formula & case & theory & remark & result \\
\hline
COOH on PF3/Rh(111) at a precoverage of 3.0 PF3/nm² & 1.01 nm² cell & optB88-vdW//rev-vdW-DF2 & the same calculation in rev-vdW-DF2 missed its lab check on clean surfaces & formation energy relative to H2O(g), CH4(g) and H2(g) 0.99 eV; change in adsorbate binding energy from the clean surface (positive = weakened, negative = strengthened) -0.10 eV \\
amorphous In-Ga oxide (In:Ga = 2:1) & O atom (bonded to 2 In and 1 Ga at 1.82 to 2.25 Å), defect-free, quenched sample 6 & r2SCAN & such values missed their lab check; a learned potential made the glass & C_Q(¹⁷O) 5.31 MHz; EFG tensor asymmetry 0.85 \\
Ta(NMe2)5 adsorbed on bare θ-TaN(0001), ending in Ta & coverage 1.12 per nm², intact & rev-vdW-DF2 & the surface is metastable, as it has a lower form; at best metastable, as a reacted form is lower in r2SCAN+rVV10 & shortest bond length between an N atom of the adsorbate and an Ta atom of the surface 2.28 Å \\
near-interface Au–H complex (Au on the Si site) in Si4O5N2/Si(001) & 3.4 Å into the Si from interface 1 & TASK & one site in one model; shallow levels aren't counted & q(EF = E_VBM), Si 0.00 e; stable charge state with the Fermi level at the conduction band minimum of Si -1 e \\